Computed values

Task: estimate the r2SCAN meta-GGA result for FePt2In (P4/mmm) (remark: not the ground state; without LO-TO splitting).
Answer: highest zone-center phonon frequency 240 cm-1

Q: What does GFN1-xTB (tight binding) give for TiPt2S2Se4 (#156) (at p = 1 GPa) (remark: doubtful: it relaxed to a cell whose proportions differ from the given one's by over 8%)?
A: The lowest optical phonon at the zone centre (negative if imaginary) is -49.28 cm⁻¹.

Q: What does DFT (PBEsol) give for AlInGaBAs4 (Pm)?
A: The formation energy is -0.10 eV/atom.

Q: What does r2SCAN meta-GGA give for Sr5CdO6 (#12)?
A: The lowest optical phonon at the zone centre (negative if imaginary) is 79.60 cm⁻¹, the mean electronic relative permittivity is 3.816 and the long-wavelength refractive index (mean over directions) is 1.953.

Task: estimate the DFT (PBEsol) result for ScNiAs (#216) (under biaxial strain of -0.5% in the (001) plane).
Answer: volume 15.8 Å³/atom

Q: What does MGGAC give for MgPd2In3 (#191)?
A: The density of states within about 0.2 eV of the Fermi level is 0.348 states/eV per atom.

Q: What does r²SCAN+D3(BJ)-ATM give for HfTi2SiC4 (#156) (under biaxial strain of +1.6% in the (0001) plane) (remark: doubtful)?
A: The static dielectric constant is 22.9.

Task: estimate the HSE06 hybrid DFT result for Cs2CoClF5 (I4mm) (remark: doubtful: the cells may be in different spin or electronic states, so their differences needn't come from the stated change).
Answer: highest zone-centre vibration of the computed cell 641.2 cm⁻¹